With band alignment (HSE06, as a correction to r²SCAN+rVV10), we obtain for the (0001) surface of MgHfO3 [R-3] (against: TiO2) (remark: about 1.5 eV less on a face of like energy) a HSE06 conduction band offset at the most stable surface relative to rutile TiO2 of 4.96 eV.
Calculations on PbTi2O6(311) [Pbcn, #60] (against: TiO2) with band alignment (HSE06, as a correction to r²SCAN+rVV10) (remark: about 0.6 eV more on a face of like energy) yield a HSE06 conduction band offset at the most stable surface relative to rutile TiO2 of -0.26 eV.
With band alignment (HSE06, as a correction to r²SCAN+rVV10), we obtain for the (10-1) surface of Bi2O2(SO4) [C2/c] (remark: about 0.9 eV less on a face of like energy) a HSE06 conduction band offset at the most stable surface relative to rutile TiO2 of 2.48 eV.
Calculations on the (102) surface of Zn4TeSe2S [I-4] (against: TiO2) with band alignment (HSE06, as a correction to r²SCAN+rVV10) yield a HSE06 conduction band offset at the most stable surface relative to rutile TiO2 of 1.24 eV, a HSE06 valence band offset Ev(rutile TiO2) − Ev(material) of -2.21 eV and a lower of the electron and hole barriers from rutile TiO2 at the HSE06 level of -2.21 eV.